hexagonal AlO3Y (P63/mmc) by AM05 (remark: doubtful: it includes the strain energy of another functional's geometry) -> relative total energy (Pm-3m phase taken as zero) -5.43 meV atom⁻¹